H-passivated Si(001)-(2×1) with −3.0% biaxial in-plane strain, neutral As atom on Si's site, in-plane supercell area 2.22 nm² / rev-vdW-DF2//r2SCAN+rVV10 (remark: r2SCAN+rVV10 missed its lab check) / segregation energy from the ninth atomic layer to the top atomic layer (negative if favourable) 0.43 eV / segregation energy from the ninth atomic layer to the second atomic layer (negative if favourable) 0.04 eV / segregation energy from the ninth atomic layer to the third atomic layer (between the dimer rows) (negative if favourable) 0.18 eV / segregation energy from the ninth atomic layer to the third atomic layer (under a dimer row) (negative if favourable) -0.01 eV / segregation energy from the ninth atomic layer to the fourth atomic layer (between the dimer rows) (negative if favourable) 0.08 eV / segregation energy from the ninth atomic layer to the fourth atomic layer (under a dimer row) (negative if favourable) 0.01 eV
Cl-covered Si(001)-2×1, neutral Sn atom on Si's site, 2.36 nm² cell / RPBE//r2SCAN+rVV10 (remark: r2SCAN+rVV10 missed its lab check) / segregation energy from the ninth atomic layer to the top atomic layer (negative if favourable) -0.15 eV / segregation energy from the ninth atomic layer to the second atomic layer (negative if favourable) -0.09 eV / segregation energy from the ninth atomic layer to the third atomic layer (between the dimer rows) (negative if favourable) -0.20 eV / segregation energy from the ninth atomic layer to the third atomic layer (under a dimer row) (negative if favourable) 0.05 eV / segregation energy from the ninth atomic layer to the fourth atomic layer (between the dimer rows) (negative if favourable) -0.18 eV / segregation energy from the ninth atomic layer to the fourth atomic layer (under a dimer row) (negative if favourable) 0.12 eV
H-passivated Si(001)-(2×1) with +3.0% biaxial in-plane strain, neutral Ga atom on Si's site, in-plane supercell area 2.51 nm² / HSE06-D3(BJ)//r2SCAN+rVV10 (remark: r2SCAN+rVV10 missed its lab check; its electronic state is in doubt) / segregation energy from the ninth atomic layer to the top atomic layer (negative if favourable) 0.38 eV / segregation energy from the ninth atomic layer to the second atomic layer (negative if favourable) 0.12 eV / segregation energy from the ninth atomic layer to the third atomic layer (between the dimer rows) (negative if favourable) -0.13 eV / segregation energy from the ninth atomic layer to the third atomic layer (under a dimer row) (negative if favourable) 0.25 eV / segregation energy from the ninth atomic layer to the fourth atomic layer (between the dimer rows) (negative if favourable) -0.06 eV / segregation energy from the ninth atomic layer to the fourth atomic layer (under a dimer row) (negative if favourable) 0.13 eV
clean Si(001)-(2×1) under −1.5% biaxial strain, neutral Sb atom on Si's site, in-plane supercell area 2.29 nm² / rev-vdW-DF2//r2SCAN+rVV10 (remark: r2SCAN+rVV10 missed its lab check; may include the trapping of the dopant's carrier) / segregation energy from the ninth atomic layer to the top atomic layer (negative if favourable) -1.65 eV / segregation energy from the ninth atomic layer to the second atomic layer (negative if favourable) -0.43 eV / segregation energy from the ninth atomic layer to the third atomic layer (between the dimer rows) (negative if favourable) -0.32 eV / segregation energy from the ninth atomic layer to the third atomic layer (under a dimer row) (negative if favourable) -0.18 eV / segregation energy from the ninth atomic layer to the fourth atomic layer (between the dimer rows) (negative if favourable) -0.30 eV / segregation energy from the ninth atomic layer to the fourth atomic layer (under a dimer row) (negative if favourable) -0.18 eV
2×1-reconstructed clean Ge(001), neutral In atom on Ge's site, in-plane supercell area 1.28 nm² / RPBE//r2SCAN+rVV10 (remark: r2SCAN+rVV10 missed its lab check) / segregation energy from the ninth atomic layer to the top atomic layer (negative if favourable) -0.96 eV / segregation energy from the ninth atomic layer to the second atomic layer (negative if favourable) -0.34 eV / segregation energy from the ninth atomic layer to the third atomic layer (between the dimer rows) (negative if favourable) -0.37 eV / segregation energy from the ninth atomic layer to the fourth atomic layer (between the dimer rows) (negative if favourable) -0.20 eV / segregation energy from the ninth atomic layer to the fourth atomic layer (under a dimer row) (negative if favourable) -0.06 eV / segregation energy from the ninth atomic layer to the sixth atomic layer (negative if favourable) -0.05 eV
clean Ge(001)-2×1, neutral Ga atom on Ge's site, 1.28 nm² cell / r2SCAN+rVV10 (remark: this method missed its lab check; may include the trapping of the dopant's carrier) / segregation energy from the ninth atomic layer to the top atomic layer (negative if favourable) -0.32 eV / segregation energy from the ninth atomic layer to the second atomic layer (negative if favourable) 0.10 eV / segregation energy from the ninth atomic layer to the third atomic layer (between the dimer rows) (negative if favourable) -0.10 eV / segregation energy from the ninth atomic layer to the third atomic layer (under a dimer row) (negative if favourable) -0.01 eV / segregation energy from the ninth atomic layer to the fourth atomic layer (between the dimer rows) (negative if favourable) -0.05 eV / segregation energy from the ninth atomic layer to the fourth atomic layer (under a dimer row) (negative if favourable) 0.06 eV
Cl-terminated Ge(001)-(2×1), neutral C atom on Ge's site, in-plane supercell area 1.28 nm² / rev-vdW-DF2//r2SCAN+rVV10 (remark: r2SCAN+rVV10 missed its lab check) / segregation energy from the ninth atomic layer to the top atomic layer (negative if favourable) 0.14 eV / segregation energy from the ninth atomic layer to the second atomic layer (negative if favourable) -0.43 eV / segregation energy from the ninth atomic layer to the third atomic layer (between the dimer rows) (negative if favourable) 0.30 eV / segregation energy from the ninth atomic layer to the third atomic layer (under a dimer row) (negative if favourable) -0.36 eV / segregation energy from the ninth atomic layer to the fourth atomic layer (between the dimer rows) (negative if favourable) 0.22 eV / segregation energy from the ninth atomic layer to the fourth atomic layer (under a dimer row) (negative if favourable) -0.31 eV
H-terminated Si(001)-(2×1), neutral Ge atom on Si's site, in-plane supercell area 2.36 nm² / HSE06-D3(BJ)//r2SCAN+rVV10 (remark: r2SCAN+rVV10 missed its lab check) / segregation energy from the ninth atomic layer to the top atomic layer (negative if favourable) 0.09 eV / segregation energy from the ninth atomic layer to the second atomic layer (negative if favourable) -0.02 eV / segregation energy from the ninth atomic layer to the third atomic layer (between the dimer rows) (negative if favourable) -0.04 eV / segregation energy from the ninth atomic layer to the third atomic layer (under a dimer row) (negative if favourable) 0.04 eV / segregation energy from the ninth atomic layer to the fourth atomic layer (between the dimer rows) (negative if favourable) -0.04 eV / segregation energy from the ninth atomic layer to the fourth atomic layer (under a dimer row) (negative if favourable) 0.04 eV
clean Ge(001)-2×1, neutral Al atom on Ge's site, 1.28 nm² cell / r2SCAN+rVV10 (remark: this method missed its lab check; may include the trapping of the dopant's carrier) / segregation energy from the ninth atomic layer to the top atomic layer (negative if favourable) -0.28 eV / segregation energy from the ninth atomic layer to the second atomic layer (negative if favourable) 0.06 eV / segregation energy from the ninth atomic layer to the third atomic layer (between the dimer rows) (negative if favourable) -0.19 eV / segregation energy from the ninth atomic layer to the third atomic layer (under a dimer row) (negative if favourable) -0.10 eV / segregation energy from the ninth atomic layer to the fourth atomic layer (between the dimer rows) (negative if favourable) -0.08 eV / segregation energy from the ninth atomic layer to the fourth atomic layer (under a dimer row) (negative if favourable) 0.06 eV
H-passivated Si(001)-(2×1) with +1.5% biaxial in-plane strain, neutral C atom on Si's site, in-plane supercell area 2.44 nm² / RPBE//r2SCAN+rVV10 (remark: r2SCAN+rVV10 missed its lab check) / segregation energy from the ninth atomic layer to the top atomic layer (negative if favourable) -1.04 eV / segregation energy from the ninth atomic layer to the second atomic layer (negative if favourable) -0.46 eV / segregation energy from the ninth atomic layer to the third atomic layer (between the dimer rows) (negative if favourable) 0.44 eV / segregation energy from the ninth atomic layer to the third atomic layer (under a dimer row) (negative if favourable) -0.60 eV / segregation energy from the ninth atomic layer to the fourth atomic layer (between the dimer rows) (negative if favourable) 0.28 eV / segregation energy from the ninth atomic layer to the fourth atomic layer (under a dimer row) (negative if favourable) -0.42 eV
H-passivated Si(001)-(2×1) with −3.0% biaxial in-plane strain, neutral P atom on Si's site, in-plane supercell area 2.22 nm² / RPBE//r2SCAN+rVV10 (remark: r2SCAN+rVV10 missed its lab check) / segregation energy from the ninth atomic layer to the top atomic layer (negative if favourable) 0.28 eV / segregation energy from the ninth atomic layer to the second atomic layer (negative if favourable) 0.00 eV / segregation energy from the ninth atomic layer to the third atomic layer (between the dimer rows) (negative if favourable) 0.25 eV / segregation energy from the ninth atomic layer to the third atomic layer (under a dimer row) (negative if favourable) -0.09 eV / segregation energy from the ninth atomic layer to the fourth atomic layer (between the dimer rows) (negative if favourable) 0.15 eV / segregation energy from the ninth atomic layer to the fourth atomic layer (under a dimer row) (negative if favourable) -0.07 eV
clean GaAs(001)-c(4×4)α surface, neutral In atom on Ga's site, in-plane supercell area 1.28 nm² / HSE06-D3(BJ)//r2SCAN+rVV10 (remark: r2SCAN+rVV10 missed its lab check) / segregation energy from the ninth atomic layer to the top atomic layer (negative if favourable) -0.17 eV / segregation energy from the ninth atomic layer to the third atomic layer (negative if favourable) -0.17 eV / segregation energy from the ninth atomic layer to the fifth atomic layer (negative if favourable) -0.01 eV / segregation energy from the ninth atomic layer to the seventh atomic layer (negative if favourable) -0.03 eV
clean Si(001)-(2×1) under −1.5% biaxial strain, neutral In atom on Si's site, in-plane supercell area 2.29 nm² / r2SCAN+rVV10 (remark: this method missed its lab check; may include the trapping of the dopant's carrier) / segregation energy from the ninth atomic layer to the top atomic layer (negative if favourable) -1.53 eV / segregation energy from the ninth atomic layer to the second atomic layer (negative if favourable) -0.97 eV / segregation energy from the ninth atomic layer to the third atomic layer (between the dimer rows) (negative if favourable) -0.54 eV / segregation energy from the ninth atomic layer to the third atomic layer (under a dimer row) (negative if favourable) -1 eV / segregation energy from the ninth atomic layer to the fourth atomic layer (between the dimer rows) (negative if favourable) -0.37 eV / segregation energy from the ninth atomic layer to the sixth atomic layer (negative if favourable) -0.08 eV